DFT results

crystal & space group & case & method & result \\
\hline
trigonal Ga$_{2}$AlNP$_{2}$ & #156 & (11-20) surface plane, film 7.3 angstroms in thickness & MACE-MPA-0 (machine-learned potential) & γ$_{surf}$ 0.53 J m-2 \\
beta1-NiZn & - & neutral Zn on the Ni site (Zn$_{Ni}$), 32-atom supercell & r2SCAN+rVV10 & DOS near E$_{F}$ (about ±0.4 eV) 0.353 states/eV per atom \\
rhombohedral Ti$_{8}$C$_{5}$ & #166 & neutral C vacancy defect (v$_{C}$) (site 1 of 3), 26-atom supercell & GGA-PBE & DOS near E$_{F}$ (about ±0.4 eV) 0.609 states/eV per atom \\
rhombohedral TaSiC$_{2}$ & #160 & - & GGA-PBEsol & unit cell dimension a 3.192 Å; cell parameter along the c axis 16.57 Å \\